DFT results

## TbZr₂Ru₃ (space group P4/mmm), (102) surface plane
r²SCAN results
work function φ: 3.68 eV

## Lu₈Hf₆O₂₃ (space group P1)
r²SCAN results
G: 79 GPa
E: 205 GPa

## MnFe₄Co₆Si (space group C2/m)
r²SCAN results
bulk modulus K: 209 GPa

## Ni₃SnGe (space group Pmma)
RPBE results
remark: −1.05 eV and −0.84 eV on other faces
DFT-RPBE adsorption energy E_ads of Cl: -0.73 eV

## RbZnSb (space group P6₃/mmc)
HSE06 results
calculated direct gap Eg^dir: 1.26 eV
calculated E_gap with SO coupling: 1.05 eV

## NaIr₂Si₂ (space group P4/nmm)
r²SCAN results
magnetic moment per atom: 0.00 μB per atom

## Y₁₂O₁₂(CN₂)₄TeSe (space group P2/m)
r²SCANh results
formation enthalpy: -2.64 eV atom⁻¹

## Cs₃LaF₆ (space group Ia3̄), (111) surface plane
r²SCAN+rVV10 results
surface energy per unit area: 0.26 J m-2

## Ba₂HfOsO₆ (space group Fm3̄m), neutral V(O) defect
r²SCAN results
net moment change per monovacancy (ΔM_vac): 0.00 μB

## CsPd2Si2 (space group I4/mmm)
r²SCAN results
volume per atom: 25.3 A^3/atom

## CaPd₂Ga₂ (space group I4/mmm), (103) surface plane
r²SCAN results
work function φ: 3.91 eV

## LiGaGeSe₄ (space group I4̄)
HSE06 results
calculated VBM–CBM gap: 2.81 eV